Computed values

With r2SCAN, we obtain for amorphous molybdenum-tungsten-titanium-boron alloy (34 at.% Mo, 16 at.% W, 10 at.% Ti and 40 at.% B) (remark: a learned potential made the glass; this method failed its lab check) a κ$_{tot}$ at 600 K of 9.39 W/mK.

With r2SCAN, we obtain for amorphous Ni63Si20B17 (remark: a learned potential made the glass; this method failed its lab check) a κ$_{tot}$ at 100 K of 2.03 W/mK, a κ$_{tot}$ at 150 K of 2.90 W/mK, a κ$_{tot}$ at 200 K of 3.71 W/mK, a κ$_{tot}$ at 250 K of 4.51 W/mK, a κ$_{tot}$ at 400 K of 6.89 W/mK and a κ$_{tot}$ at 500 K of 8.48 W/mK.

With r2SCAN, we obtain for amorphous nickel-zirconium alloy (67 at.% Ni and 33 at.% Zr) (remark: a learned potential made the glass; some cells are partly ordered; this method failed its lab check) a κ$_{tot}$ at 100 K of 2.08 W/mK, a κ$_{tot}$ at 150 K of 2.91 W/mK, a κ$_{tot}$ at 200 K of 3.69 W/mK, a κ$_{tot}$ at 250 K of 4.43 W/mK, a κ$_{tot}$ at 400 K of 6.63 W/mK and a κ$_{tot}$ at 500 K of 8.09 W/mK.

Calculations on amorphous Ni53Ir29N13Si5 with r2SCAN (remark: a learned potential made the glass; this method failed its lab check) yield a κ$_{tot}$ at 100 K of 2.33 W/mK, a κ$_{tot}$ at 150 K of 3.36 W/mK, a κ$_{tot}$ at 200 K of 4.36 W/mK, a κ$_{tot}$ at 250 K of 5.33 W/mK, a κ$_{tot}$ at 400 K of 8.24 W/mK and a κ$_{tot}$ at 500 K of 10.2 W/mK.

Calculations on amorphous W75Zr25 with r2SCAN (remark: a learned potential made the glass; some cells are partly ordered; this method failed its lab check) yield a κ$_{tot}$ at 600 K of 10.9 W/mK.

With r2SCAN, we obtain for amorphous W40Ni30P20B10 (remark: a learned potential made the glass; this method failed its lab check) a κ$_{tot}$ at 600 K of 8.22 W/mK.

Calculations on amorphous molybdenum-aluminum-yttrium-zirconium alloy (40 at.% Mo, 23 at.% Al, 20 at.% Y and 17 at.% Zr) with r2SCAN (remark: a learned potential made the glass; this method failed its lab check) yield a κ$_{tot}$ at 600 K of 8.88 W/mK.

With r2SCAN, we obtain for amorphous calcium-zirconium-magnesium-boron alloy (68 at.% Ca, 20 at.% Zr, 5 at.% Mg and 7 at.% B) (remark: a learned potential made the glass; the alloy has partly unmixed; this method failed its lab check) a κ$_{tot}$ at 600 K of 12.6 W/mK.